## CuAl2 (I4/mcm), pair of substitutional titanium (replacing aluminum) and interstitial hydrogen atoms, θ phase structure, 96-site supercell, 3.49 Å apart, sharing no host neighbours, H beside 2 Al
r2SCAN results
minimum H-Al distance: 1.63 Å